Simulation summary

compound  space group  functional  electron effective mass [m0]
GaIn₃Se₂S₂  #160  r2SCAN+D3(BJ)  0.15
Zn₄S₂SeTe  #82  DFT-PBEsol  0.12
RbICl₂  #166  DFT-r2SCAN  1.07
Sr₂BN₂Cl  #166  DFT-r2SCAN  0.43